DFT results

Formula; Case; Functional; Remark; Result
a-InGaZnO₄ (cooling rate 270 K/ps); "Zn atom (bonded to 4 O; 3.61 Å from the defect) at an O vacancy holding one H (charge -1; as H on metal; the missing O was bonded to 1 In and 3 Zn; nearest metals In at 1.6 Å, In at 1.8 Å, Zn at 2.0 Å, Zn at 3.6 Å and In at 3.9 Å)"; HSE06 on r²SCAN geometries; "such values missed their lab check; a learned potential made the glass; metals trap two of the electrons, and in HSE06 such forms are almost never as stable as charge +1; includes a lasting rearrangement of the glass"; electric quadrupole interaction constant C_Q(⁶⁷Zn) 42.5 MHz
Si(OMe)4 adsorbed on α-cristobalite SiO2(101) with 4.9 single silanols per nm²; molecularly adsorbed at 0.61 per nm²; HSE06-D3//r²SCAN+rVV10; the same calculation in r2SCAN+rVV10 missed its lab check; ΔE_ads (negative means binding) -1.04 eV